Task: estimate the DD-PBE0 result for one F atom replacing one O atom in a-InGaZnO4 at a reduced density of 4.75 g/cm³ (at an O site with original bond lengths of 1.95, 2.00 and 2.05 Å (Zn–O) and 2.06 Å (In–O)) (remark: a learned potential made the glass; not checked against measurements; one site in one model).
Answer: Fermi level, counted upwards from the conduction band minimum, at which the ion takes two electrons and parts into a neutral O vacancy and a distant ion (charge +1) -0.01 eV

Q: What does HSE06 give for F on O's site in amorphous In-Ga-Zn oxide (In:Ga:Zn = 4:1:1) (at an O site originally bonded to Ga at 1.82 Å, In at 2.11 Å, In at 2.17 Å) (remark: a learned potential made the glass; not checked against measurements; one site in one model)?
A: The Fermi level, counted upwards from the conduction band minimum, at which the ion takes two electrons and parts into a neutral O vacancy and a distant ion (charge +1) is 0.70 eV.